Simulation summary

SiO2 on Si(001) under 1.5% biaxial compression, Si atom (bonded to 3 O at 1.61 to 1.64 Å and 1 Si at 2.39 Å; 1.2 Å from the defect's centre; 3.3 Å into the amorphous SiO2 from the interface) at an O vacancy (charge 0; 2.7 Å into the amorphous SiO2 from the interface) in a stack / HSE06 ΔSCF (remark: atoms' shifts narrowly missed their lab check; one small model of the interface; the frozen core made Si's shifts 12% too large in test molecules) / core-level Si 2p binding-energy shift (relative to the same atom without the defect) -0.69 eV